DFT results

At the r2SCAN+rVV10 level, the reaction O-H* + Si(nPr)Cl3 → O-Si(nPr)Cl2* + HCl (Si(nPr)Cl3 = trichloro(propyl)silane) on SiOCH, modeled as methylated amorphous SiO₂ with 2.8 Si-CH₃ and 1.4 OH per nm² (1.45 nm² surface unit cell) (remark: one patch of a glass that a learned potential made; the slab may have a lower form) shows a partial charge of the reacting O atom at the transition state from Bader analysis of -1.52 e, a partial charge of the reacting H atom at the transition state from Bader analysis of 0.64 e, a partial charge of the reacting Si atom at the transition state from Bader analysis of 2.96 e and a partial charge of the reacting Cl atom at the transition state from Bader analysis of -0.76 e.